Computed values

YPd2Ga3 (P6/mmm, #191), (10-11)-oriented surface, terminated by YGa2 over Pd and, on the other side, terminated by Pd over Ga by r2SCAN meta-GGA → mean surface energy 1.47 J/m², mean tensile surface stress averaged over directions 1.9 N/m
Cd2Sn2SbP3 (C2, #5), Sn antisite on the Cd site by r2SCAN+rVV10 with HSE06 band edges (remark: further charges may be stable) → transition level above valence band (+2/+1) 0.66 eV, transition level below conduction band (+2/+1) 0.14 eV, transition level above valence band (+1/0) 0.74 eV, transition level below conduction band (+1/0) 0.06 eV
Y3MgZn4 (R-3m, #166), (10-11)-oriented surface, terminated by a half-occupied layer of Mg over Zn by r2SCAN meta-GGA → work function 3.5 eV
Zr(AsO4)F (C2/m, #12), (001)-oriented surface, terminated by O over As, from the bulk band edges by HSE06 hybrid DFT → electron affinity 4.9 eV
Ba13Sn8Si6As22 (I-42m, #121), Sm replacing Sn by r2SCAN+rVV10 with HSE06 band edges → zero phonon line (hole capture at charge 0) 0.85 eV, relaxation energy (hole capture at charge 0) 0.51 eV, mean phonon energy (hole capture at charge 0) 9 meV, lower bound on the Huang Rhys factor (hole capture at charge 0) 54.3, classical barrier to nonradiative capture (hole capture at charge 0) 0.06 eV
BiMgO(AsO4) (P-1), (100) surface, ending in BiO over O by r2SCAN meta-GGA → surface energy 0.6 J/m²
β-silicon nitride (P63/m, #176), H–H defect pair (H_i–H_i) by PBE0 → transition level above valence band (+2/0) 1.77 eV, transition level above valence band (0/-2) 5.42 eV
scheelite-type calcium selenate, N replacing O, in equilibrium with the phases into which the crystal would decompose by r2SCAN with HSE06 band edges (remark: further charges may be stable) → formation energy with Fermi level in mid gap 5.05 eV
Sc5Ag4Si6 (Immm, #71), (001)-oriented surface, terminated by Sc over 2 Ag by r2SCAN meta-GGA → work function 2.5 eV
Cu2HgSiTe2Se2 (C2, #5), N replacing Se, in the growth that favours it most by r2SCAN+rVV10 with HSE06 band edges → formation energy with Fermi level in mid gap 2.91 eV
tetragonal strontium nickel molybdate, neutral missing Sr atom, Sr-rich by r2SCAN+U → change of net moment 0.0 μB
wurtzite gallium nitride (P63mc, #186), Ge–F defect pair (Ge_Ga–F_i) by HSE06 hybrid DFT (remark: shallow levels aren't counted) → highest stable charge 2 e, lowest stable charge 0 e
orthorhombic silver gallium sulfide, missing Ga atom, in the growth that favours it most by r2SCAN with HSE06 band edges (remark: further charges may be stable) → formation energy with Fermi level in mid gap 2.10 eV
NaLi3(NH2)4 (I-4, #82), (112)-oriented surface, terminated by NaLiH over H, from the bulk band edges by r2SCAN meta-GGA → ionization potential 4.2 eV
cristobalite-type boron phosphate by r2SCAN with HSE06 band edges (remark: only lower bounds) → p type limit above valence band 1.36 eV, n type limit below conduction band 2.40 eV
zircon-type yttrium arsenate (I41/amd, #141), small electron polaron by r2SCAN meta-GGA → trapping energy 0.84 eV, level below conduction band 3.14 eV, distortion energy 2.30 eV, hopping barrier 0.72 eV